| formula | symmetry | functional | net spin moment [μB/atom] |
|---|---|---|---|
| AgZn₂O(BO₃) | P2₁/c | r2SCAN meta-GGA | 0.00 |